Compound	Symmetry	Case	Theory	Remark	Result
Rb2OsF6	Fm-3m	neutral F vacancy, 36-atom cell	r²SCAN	doubtful: the cells may differ in a second way, such as a distortion that only some of them made, so their differences needn't come from the stated change	density of states within about 0.4 eV of the Fermi level 0.299 states/eV per atom
Co5Pd3(11-20) slab	P3m1	6.5 Å thick layer	BEEF-vdW	-	density of states within about 0.2 eV of the Fermi level 1.091 states/eV per atom; spin polarisation near the Fermi level -74.27 %; largest spin moment on one atom 1.955 μB
InAl2Sb3	Imm2	-	PET-OMat-S (machine-learned potential)	-	formation energy -0.13 eV per atom
HfZr6Ti5Fe2Se4	Cm	-	mBEEF	-	calculated band gap 0.00 eV